Compound & Space group & Case & Functional & Result \\
\hline
BiRb$_6$AsS$_8$ & P$\bar{4}$3m & - & DD-PBE0 & theoretical band-gap energy 3.19 eV \\
W$_2$Si & I4/mcm & - & r2SCAN-L & electronic density of states near the Fermi level (within about 0.4 eV) 0.584 states/eV per atom \\
antifluorite Mg$_2$C & - & - & MN15-L & theoretical largest energy gap near the Fermi level 0.942 eV; theoretical HOMO-LUMO gap 0.942 eV \\
NiBa$_4$SbO$_8$ & P2/m & strontium incorporated on the barium sublattice (site 2 of 2), on 1 of 8 sublattice sites & PBEsol+DMFT & maximum PM-phase persistent d-shell moment 1.045 μB; instantaneous d-shell moment (maximum over sites) 1.385 μB \\
Pt$_{14}$VTa & P4/mmm & neutral vacancy on the platinum sublattice (site 1 of 5), 32-site supercell & PBEsol & electronic density of states near the Fermi level (within about 0.4 eV) 1.012 states/eV per atom \\
HfTiBr6 & P-31m & - & LDA & electronic density of states near the Fermi level (within about 0.4 eV) 0.509 states/eV per atom; degree of spin polarisation around E$_F$ 55.88 %; maximum site-projected spin moment 0.580 μB \\
Ba2IrNiZn6 & R-3m & (11-20) surface, 13.2 Å film & HISS & theoretical band-gap energy 0.00 eV \\
ZrLa$_2$CaO$_6$ & P2$_1$/c & (010) surface, t$_{film}$ = 9.0 Å & LDA & E$_{vac}$ − E$_{CBM}$ 2.49 eV \\